DFT results

Formula, Space group, Functional, Remark, E_f [eV/atom]
Sc2SnAs, R-3m, SevenNet-0 (machine-learned potential), -, -1.02
Pd2AuGaSn, P3m1, optB88-vdW, -, -0.29
Hf2Nb2N3, Imm2, HSE, doubtful: it includes the strain energy of another functional's geometry, -1.31
RbScCdF6, P312, DFT-LDA, -, -3.25